Computed values

r²SCAN predicts that an O vacancy near the interface in HfO₂/SiO₂/Si(110) (1.9 Å into the amorphous SiO2 from interface 1, the upper (110) face of Si against SiO2, at a site bonded to 2 Si) (remark: one site in one model; a metastable level in HSE06; a nearby site is lower; a lower state of another sort isn't counted; the defect moves or rebonds away from this site; not converged with the cell's size; the same calculation in HSE06 missed its lab check) has a transition level above valence band of Si (+2/+1) of 0.17 eV.
HISS gives interstitial Si near the interface of SiO2 on Si(001) (model 3) (2.3 Å into the amorphous SiO2 from interface 1, bonded to 2 O + 2 Si at charge +2, bonded to 3 Si at charge -2) (remark: one site in one model; one charge is only metastable; includes a wider rearrangement of the stack; the defect moves or rebonds away from this site; not converged with the cell's size; its depth differs with its charge; the same calculation in HSE06 missed its lab check) a transition level above valence band of Si (+2/0) of -0.66 eV, a transition level above valence band of Si (+1/0) of -1.60 eV, a transition level above valence band of Si (0/-1) of 3.26 eV and a transition level above valence band of Si (0/-2) of 2.95 eV.
HISS gives a regular Si-Si bond with added O near the interface of Si4O5N2 on Si(001) (0.1 Å into the amorphous Si4O5N2 from interface 2) (remark: one site in one model; one charge is only metastable; the defect moves or rebonds away from this site; the same calculation in HSE06 missed its lab check) a transition level above valence band of Si (+2/0) of -0.35 eV and a transition level above valence band of Si (+1/0) of -0.89 eV.
TASK gives B_Si near the Si₃N₄/Si(001) interface (0.7 Å into the Si from interface 1) (remark: one site in one model; includes a wider rearrangement of the stack; the same calculation in HSE06 missed its lab check) a transition level above valence band of Si (+1/0) of 0.13 eV and a transition level above valence band of Si (0/-1) of 0.15 eV.
HISS predicts that an O vacancy near the interface of Hf0.5Zr0.5O2/SiO2 on Si(001) (0.1 Å into the amorphous Hf0.5Zr0.5O2 from interface 2, the first interface of SiO2 with Hf0.5Zr0.5O2) (remark: one site in one model; a metastable level in HSE06; the defect moves or rebonds away from this site; includes a wider rearrangement of the stack; the same calculation in HSE06 missed its lab check) has a transition level above valence band of Si (+1/0) of 1.31 eV.
HSE06 gives O_i in the interfacial region of HfO₂ on Si(001) (0.7 Å into the Si from interface 1, the upper (001) face of Si against HfO2, bonded to 2 Si at charge 0, bonded to 1 Hf + 2 Si at charge -2) (remark: one site in one model; one charge is only metastable; this method missed its lab check) a transition level above valence band of Si (0/-2) of 1.49 eV, a transition level below conduction band of Si (0/-2) of -0.37 eV, a transition level above valence band of amorphous HfO2 (0/-2) of 3.67 eV and a transition level below conduction band of amorphous HfO2 (0/-2) of 1.88 eV.
TASK predicts that interstitial H near the interface of Al2O3 on Si(001) (0.5 Å into the amorphous Al2O3 from interface 1, the upper (001) face of Si against Al2O3, bonded to 1 O at charge +1, bonded to 1 Al at charge -1) (remark: one site in one model; a metastable level in HSE06; its rebonding leaves an atom further out short of a bond; the same calculation in HSE06 missed its lab check) has a transition level above valence band of Si (0/-1) of 0.95 eV.
r²SCAN gives V_Si + 2 H near the Si₂N₂O/Si(001) interface (3.5 Å into the Si from interface 1) (remark: one site in one model; one charge is only metastable; includes a wider rearrangement of the stack; a broken-symmetry spin state; the same calculation in HSE06 missed its lab check) a transition level above valence band of Si (0/-1) of 0.88 eV.